Calculated properties

DFT-r2SCAN gives the random-alloy phase of YxHf1−xNiAl (x = 0.762) (space group No. 189) a cell volume per atom of 17 Å3/atom. DFT-r2SCAN predicts that a (010)-oriented surface of CuBSeS (space group No. 9) (outermost layer S, subsurface B) has a bulk CBM minus lowest unoccupied surface-state energy of 0.38 eV and a direction-averaged surface stress (tensile positive) of 1.4 N/m. DFT-r2SCAN gives a neutral missing iridium atom in Ir2Y5O12 (space group No. 12) (at the Ir-rich extreme) a formation enthalpy of 3.2 eV. DD-RSH-CAM predicts that a missing fluorine atom in trigonal K2GeF6 has an ε(1+/0) − E_v of 9.38 eV, an E_c − ε(1+/0) of 4.09 eV, an ε(0/1-) − E_v of 9.71 eV and an E_c − ε(0/1-) of 3.76 eV. DFT-HSE06 gives a (14-50)-oriented surface of GaSc3O6 (space group No. 148) (outermost layer O, subsurface Sc3O5, from the bulk band edges) an electron affinity of 0.8 eV. r²SCAN with HSE06 band edges gives a missing oxygen atom in KNa2O2H (space group No. 107) (on the 2a site, fractional coordinates 0, 0, 0.36) (remark: further charges may be stable) an unpaired electron count at charge +2 of 0.00, an unpaired electron count at charge +1 of 1 and an unpaired electron count at charge 0 of 0.00. DFT-r2SCAN gives Ga on Si's site next to Sc on Si's site in 4H-SiC (space group P63mc) a lowest total energy found for defects 4.36 Å apart minus that of the nearest pair in the -2 charge state of -0.20 eV. DFT-r2SCAN predicts that a (101)-oriented surface of AlZn3Pt4 (space group No. 139) (outermost layer half a plane of Pt, subsurface Zn and Pt) has a WF of 4.8 eV.